Calculated properties

optB88-vdW//r²SCAN+rVV10 run on amorphous HfO2 with 6.7 OH per nm², reaction O-H* + LaCp3 → O-La(C5H5)2* + CpH (LaCp3 = tris(cyclopentadienyl)lanthanum) at a full inhibitor layer of (dimethylamino)trimethylsilane (bound by SiMe3(NMe2) + H* → SiC3H9* + C2H7N; 2.5 per nm²), less one molecule per cell,, 1.19 nm² cell (remark: not checked against measurements; one patch of a glass that a learned potential made) finished: TS energy relative to separated reactants = -0.48 eV, activation energy from the adsorbed state = 1.04 eV, transition-state destabilization by the inhibitor (positive if raised), inhibited minus uninhibited surface at their respective best sites = 0.83 eV, adsorbed-product state energy with respect to the isolated reactants = -0.96 eV, reaction energy to the fully separated products, referenced to the separated reactants = -1.55 eV
rev-vdW-DF2//r²SCAN+rVV10 run on methylated amorphous SiO2 with 2.8 Si-CH3/nm² and 1.4 OH/nm² (model of SiOCH), reaction O-H* + Ru(tmm)(CO)3 → O-Ru(CO)3(tmm·H)* (Ru(tmm)(CO)3 = tricarbonyl(trimethylenemethane)ruthenium) at a full inhibitor layer of 1,3-diisopropylimidazol-2-ylidene (bound by IiPr + H* → C9H17N2*; 0.7 per nm²), A = 1.45 nm² per cell (remark: not checked against measurements; one patch of a glass that a learned potential made; the slab may have a lower form) finished: TS energy relative to separated reactants = 2.09 eV, activation energy from the adsorbed state = 2.60 eV, transition-state destabilization by the inhibitor (positive if raised), inhibited minus uninhibited surface at their respective best sites = 1.62 eV, adsorbed-product state energy with respect to the isolated reactants = 1.17 eV
optB88-vdW//r²SCAN+rVV10 run on clean (110) surface of tungsten, reaction C6H6N* + NH3 → aniline + NH2* at a full inhibitor layer of aniline (bound by aniline → C6H6N* + ½ H2; 2.7 per nm²), A = 1.48 nm² per cell (remark: r2SCAN+rVV10 missed its lab check on layers' densities and losses) finished: TS energy relative to separated reactants = 0.40 eV, adsorbed-product state energy with respect to the isolated reactants = 0.32 eV, reaction energy to the fully separated products, referenced to the separated reactants = 1.14 eV, gaseous product desorption energy = 0.82 eV
optB88-vdW//r²SCAN+rVV10 run on clean (111) surface of copper, reaction Ru(tmm)(CO)3 → Ru(tmm)(CO)2* + CO* (Ru(tmm)(CO)3 = tricarbonyl(trimethylenemethane)ruthenium) at a full inhibitor layer of p-toluidine (bound by toluidine → C7H8N* + ½ H2; 4.0 per nm²), less one molecule per cell,, A = 1.48 nm² per cell (remark: not checked against measurements; the inhibitors move aside, over an unknown barrier; the top may be a constrained point on the way into the layer) finished: TS energy relative to separated reactants = -0.05 eV, transition-state destabilization by the inhibitor (positive if raised), inhibited minus uninhibited surface at their respective best sites = -0.01 eV
r²SCAN+rVV10 run on clean (100) surface of TiN, reaction Ru(EtCp)(NC4H4) → Ru(NC4H4)* + EtCp* (Ru(EtCp)(NC4H4) = (ethylcyclopentadienyl)(pyrrolyl)ruthenium), A = 1.16 nm² per cell (remark: this method missed its lab check on barriers; crowded by its periodic images) finished: TS energy relative to separated reactants = 0.01 eV, maximum activation energy from any minimum along the reaction path = 2.61 eV
rev-vdW-DF2//r²SCAN+rVV10 run on clean (0001) surface of ruthenium, reaction [C2H5O]* + Ru(EtCp)(dmpd) → dmpd* + [C2H5O]Ru(EtCp) (Ru(EtCp)(dmpd) = (2,4-dimethylpentadienyl)(ethylcyclopentadienyl)ruthenium) at a full inhibitor layer of ethanol (bound by EtOH → C2H5O* + ½ H2; 5.7 per nm²), A = 1.57 nm² per cell (remark: not checked against measurements; a higher saddle may lie on the way; an inhibitor lifts off the surface, over an unknown barrier; from a constrained structure, not a true saddle) finished: TS energy relative to separated reactants = 2.49 eV, activation energy from the adsorbed state = 3.01 eV